DFT results

With HSE06 hybrid DFT, we obtain for Ag1 Cu7 (P4/mmm, no. 123) (remark: doubtful: it includes the strain energy of another functional's geometry) an E_form of 0.05 eV atom⁻¹. With PET-MAD-S 1.6 (machine-learned potential), we obtain for Bi1 In1 N2 Sc4 (P-6m2, no. 187) (remark: without LO-TO splitting) an ω_max(Γ) of 442 cm^-1. Calculations on Al1 N2 Ta1 (P3m1, no. 156) with DFT (PBEsol) yield an average volume per atom of 11.8 Å³ per atom. With DFT (PBEsol), we obtain for a (1 0 1)-oriented surface of As4 Ba1 Co6 (I4/mmm, no. 139) (7.4 Å slab) a work function Φ of 4.42 eV.